Computed values

At the HSE06 level, hydrogen interstitial near the interface between monoclinic HfO2(001) and amorphous SiO2 (within monoclinic HfO2 at a distance of 5.6 Å from interface 2, attached to 1 O and 3 Hf in charge states +1 and -1, respectively) (remark: one site in one model; a metastable level; the H stays a proton, with its electrons on the stack's own atoms; its depth differs with its charge; this method missed its lab check; includes rebonding) shows a vertical charge-transition level from -1 to 0, measured from the m-HfO2 valence-band maximum of 0.86 eV, an E_relax after vertical transition (-1 → 0) of 1.68 eV and a configuration coordinate displacement ΔQ for the 0/-1 transition of 6.4 amu^½ Å.